formula, space group, case, method, calculated smallest direct gap [eV]
tetragonal MgTe3, No. 113, -3% biaxial (001) strain at constant perpendicular cell length, mBJ, 1.080